First-principles data

compound; case; theory; remark; result
a-InGaZnO4 (low density, 5.53 g/cc); "Ga atom (bonded to 4 O; 3.27 Å from the defect) at interstitial H (charge +1; as a hydroxyl; nearest metals Ga at 2.4 Å, In at 2.7 Å, Ga at 2.8 Å, Zn at 2.9 Å and Ga at 2.9 Å)"; r2SCAN meta-GGA; "not checked against measurements; a learned potential made the glass; without the cell's charged background, about 0.2 eV higher per unit of positive charge; with the core hole its sign may differ"; "initial-state chemical shift of the Ga 1s binding energy from its mean in the defect-free film 0.08 eV; initial-state Ga 1s core-level binding energy shift relative to the same atom in the defect-free structure 0.10 eV"
In-Ga-Zn oxide (amorphous, 2:2:1 metal atomic ratio); "Ga atom (bonded to 4 O; 3.71 Å from the defect) at interstitial H (charge -1; as H on metal; nearest metals In at 1.8 Å, Ga at 2.7 Å, In at 2.9 Å, Ga at 3.3 Å and Ga at 3.7 Å)"; r2SCAN meta-GGA; "not checked against measurements; a learned potential made the glass; usually not the lowest form at this charge; includes a lasting rearrangement of the glass; without the cell's charged background, about 0.2 eV higher per unit of positive charge; with the core hole its sign may differ"; "initial-state chemical shift of the Ga 1s binding energy from its mean in the defect-free film -0.04 eV; initial-state Ga 1s core-level binding energy shift relative to the same atom in the defect-free structure 0.00 eV"
amorphous In-Ga-Zn oxide (In:Ga:Zn = 1:1:2); "Ga atom (bonded to 4 O; 3.75 Å from the defect) at interstitial H (charge -1; as a hydroxyl; nearest metals Zn at 2.4 Å, Zn at 2.5 Å, Zn at 2.6 Å, In at 2.8 Å and Zn at 3.1 Å)"; r2SCAN meta-GGA; "not checked against measurements; a learned potential made the glass; it may ionize in a larger cell; metals trap two of the electrons, and in HSE06 such forms are almost never as stable as charge +1; without the cell's charged background, about 0.2 eV higher per unit of positive charge; with the core hole its sign may differ"; "initial-state chemical shift of the Ga 1s binding energy from its mean in the defect-free film 0.35 eV; initial-state Ga 1s core-level binding energy shift relative to the same atom in the defect-free structure -0.03 eV"
In-Ga-Zn oxide (amorphous, 2:1:2 metal atomic ratio); "Ga atom (bonded to 4 O; 4.00 Å from the defect) at interstitial H (charge +1; as a hydroxyl; nearest metals Ga at 2.3 Å, Zn at 2.5 Å, In at 2.5 Å, Ga at 2.6 Å and Zn at 2.9 Å)"; r2SCAN meta-GGA; "not checked against measurements; a learned potential made the glass; without the cell's charged background, about 0.2 eV higher per unit of positive charge; with the core hole its sign may differ"; "initial-state chemical shift of the Ga 1s binding energy from its mean in the defect-free film -0.20 eV; initial-state Ga 1s core-level binding energy shift relative to the same atom in the defect-free structure 0.12 eV"
amorphous In-Ga-Zn oxide (In:Ga:Zn = 1:2:1); "Ga atom (bonded to 4 O; 3.37 Å from the defect) at an O vacancy (charge +2; the missing O was bonded to 3 Ga; nearest metals Ga at 2.0 Å, Ga at 2.1 Å, Ga at 2.2 Å, Zn at 2.7 Å and Zn at 3.1 Å)"; r2SCAN meta-GGA; "not checked against measurements; a learned potential made the glass; without the cell's charged background, about 0.2 eV higher per unit of positive charge; with the core hole its sign may differ"; "initial-state chemical shift of the Ga 1s binding energy from its mean in the defect-free film -0.05 eV; initial-state Ga 1s core-level binding energy shift relative to the same atom in the defect-free structure 0.13 eV"
amorphous In-Ga oxide (In:Ga = 3:1); "Ga atom (bonded to 4 O; 2.86 Å from the defect) at an O vacancy holding one H (charge +1; as H on metal; the missing O was bonded to 3 In and 1 Ga; nearest metals In at 2.0 Å, In at 2.2 Å, In at 2.3 Å, Ga at 2.9 Å and In at 3.7 Å)"; r2SCAN meta-GGA; "not checked against measurements; a learned potential made the glass; without the cell's charged background, about 0.2 eV higher per unit of positive charge; with the core hole its sign may differ"; "initial-state chemical shift of the Ga 1s binding energy from its mean in the defect-free film 0.28 eV; initial-state Ga 1s core-level binding energy shift relative to the same atom in the defect-free structure -0.11 eV"
In-Ga-Zn oxide (amorphous, 1:3:2 metal atomic ratio); "Ga atom (neighbours O at 1.80, 1.82, 1.83 and 1.84 Å; nearest metal Ga at 3.04 Å), defect-free quenched configuration #1"; r2SCAN meta-GGA; "not checked against measurements; a learned potential made the glass"; initial-state chemical shift of the Ga 1s binding energy from its mean in the defect-free film -0.21 eV
amorphous Ga2O3; "Ga atom (bonded to 5 O; 3.36 Å from the defect) at an O vacancy holding two H (charge 0; as two H on metals; the missing O was bonded to 4 Ga; nearest metals Ga at 1.8 Å, Ga at 2.1 Å, Ga at 2.2 Å, Ga at 2.3 Å and Ga at 3.2 Å)"; r2SCAN meta-GGA; "not checked against measurements; a learned potential made the glass; with the core hole its sign may differ"; "initial-state chemical shift of the Ga 1s binding energy from its mean in the defect-free film -0.06 eV; initial-state Ga 1s core-level binding energy shift relative to the same atom in the defect-free structure -0.06 eV"
amorphous In-Ga-O with In:Ga = 1:1; "Ga atom (neighbours O at 1.82, 1.88, 1.94, 2.00 and 2.01 Å; nearest metal Ga at 2.99 Å; 2.38 Å from the defect) at interstitial H (charge +1; as a hydroxyl; nearest metals Ga at 2.4 Å, Ga at 2.5 Å, In at 2.5 Å, In at 2.6 Å and Ga at 3.1 Å)"; r2SCAN meta-GGA; "not checked against measurements; a learned potential made the glass; without the cell's charged background, about 0.2 eV higher per unit of positive charge; with the core hole its sign may differ"; "initial-state chemical shift of the Ga 1s binding energy from its mean in the defect-free film 0.13 eV; initial-state Ga 1s core-level binding energy shift relative to the same atom in the defect-free structure 0.33 eV"
amorphous In-Ga-O with In:Ga = 1:5; "Ga atom (bonded to 4 O; to 5 O without the defect; 2.13 Å from the defect) at an O vacancy (charge 0; the missing O was bonded to 3 Ga; nearest metals Ga at 1.5 Å, Ga at 1.8 Å, Ga at 2.1 Å, Ga at 3.2 Å and Ga at 3.5 Å)"; r2SCAN meta-GGA; "not checked against measurements; a learned potential made the glass; with the core hole its sign may differ"; "initial-state chemical shift of the Ga 1s binding energy from its mean in the defect-free film 0.25 eV; initial-state Ga 1s core-level binding energy shift relative to the same atom in the defect-free structure 0.32 eV"
amorphous Ga-Zn-O with Ga:Zn = 1:5; "Ga atom (bonded to 4 O; 3.69 Å from the defect) at interstitial H (charge -1; as H on metal; nearest metals Zn at 1.6 Å, Zn at 1.7 Å, Zn at 2.2 Å, Zn at 2.8 Å and Zn at 3.2 Å)"; r2SCAN meta-GGA; "not checked against measurements; a learned potential made the glass; usually not the lowest form at this charge; includes a lasting rearrangement of the glass; without the cell's charged background, about 0.2 eV higher per unit of positive charge; with the core hole its sign may differ"; "initial-state chemical shift of the Ga 1s binding energy from its mean in the defect-free film -0.34 eV; initial-state Ga 1s core-level binding energy shift relative to the same atom in the defect-free structure -0.03 eV"
amorphous Ga-Zn-O with Ga:Zn = 1:1; "Ga atom (bonded to 4 O; 3.05 Å from the defect) at an O vacancy holding two H (charge 0; as two H on metals; the missing O was bonded to 2 Ga and 2 Zn; nearest metals Ga at 1.9 Å, Zn at 2.3 Å, Zn at 2.7 Å, Zn at 3.0 Å and Ga at 3.0 Å)"; r2SCAN meta-GGA; "not checked against measurements; a learned potential made the glass; with the core hole its sign may differ"; "initial-state chemical shift of the Ga 1s binding energy from its mean in the defect-free film 0.32 eV; initial-state Ga 1s core-level binding energy shift relative to the same atom in the defect-free structure 0.30 eV"